Task: estimate the r2SCAN+rVV10 result for YMg2N2 (space group P-3m1).
Answer: work of adhesion to Mg(0001) by r2SCAN+rVV10 1.40 J/m², energy of the interface with Mg(0001) by r2SCAN+rVV10 -0.33 J/m² and wetting ratio with Mg(0001) by r2SCAN+rVV10 0.99